compound	case	method	remark	carbon 1s core-electron binding energy shift (ΔCEBE) from C bonded to 2 H, N and C in gaseous tetrakis(ethylmethylamino)hafnium [eV]
amorphous SiO$_2$ after drying, with 1.4 free OH/nm² and exposed, strained Si centers	C atom (in C3H8N; bonded to 2 H, N and C; one of 2 alike) of reacted Hf(NEtMe)4 (split into C6H16HfN2 (on O and Si) and 2 × C3H8N (on Si)), adsorption density 0.69 nm⁻²	PBEsol ΔSCF on r2SCAN+rVV10 geometries	not checked against measurements; one small patch, and a learned potential made the glass; the surface is metastable, as it has a lower form; other products may be lower	0.27